{"formula": "4H-SiC (P63mc) with Tl on 2.78% of the Si sites (1.3×10²¹ cm⁻³)", "case": "periodic array of neutral dopants, site beside 4 C (hexagonal), at the undoped r2SCAN lattice, site symmetry 3m, no spin-orbit coupling", "xc": "HSE06 on r²SCAN geometries", "remark": "not checked against measurements; another form is close in energy, and other methods may prefer it", "EC(doped) − EC(undoped) with the host cores aligned [eV]": 0.106, "CBM spectral weight [%]": 95, "fraction of the conduction band edge state on thallium [%]": 1.4, "conduction band edge spin splitting (minority minus majority) [eV]": 0.012}
{"formula": "heavily oxygen-doped SiGe (F-43m, 1.5×10²¹ dopant atoms/cm³ on 6.25% of the germanium sites)", "case": "ordered alloy, periodic array of neutral dopants, at the undoped r2SCAN lattice, site symmetry mm2, no spin-orbit coupling", "xc": "HSE06 on r²SCAN geometries", "remark": "not checked against measurements; the host is distorted throughout the cell", "EC(doped) − EC(undoped) with the host cores aligned [eV]": -0.036, "CBM spectral weight [%]": 84, "fraction of the conduction band edge state on oxygen [%]": 2.9}
{"formula": "BP (F-43m) with Mg on 3.12% of the B sites (1.3×10²¹ cm⁻³)", "case": "periodic array of neutral dopants, at the undoped r2SCAN lattice, no spin-orbit coupling", "xc": "r2SCAN", "remark": "not checked against measurements; its carriers are neither clearly free nor bound", "EC(doped) − EC(undoped) with the host cores aligned [eV]": 0.086, "CBM spectral weight [%]": 93, "fraction of the conduction band edge state on magnesium [%]": 0.8}
{"formula": "diamond (Fd-3m) with In on 3.12% of the C sites (5.5×10²¹ cm⁻³)", "case": "periodic array of neutral dopants, at the undoped r2SCAN lattice, no spin-orbit coupling", "xc": "TASK on r²SCAN geometries", "remark": "not checked against measurements; its carriers are neither clearly free nor bound", "EC(doped) − EC(undoped) with the host cores aligned [eV]": 0.207, "CBM spectral weight [%]": 73, "fraction of the conduction band edge state on indium [%]": 5.2}